Calculated properties

Q: What does PET-MAD-S 1.6+D3(BJ) (machine-learned potential) give for Ba₃Al₂Ge₄ (010) (C2/m, No. 12) (4.3-Å-thick slab)?
A: The surface energy is 0.9 J/m2.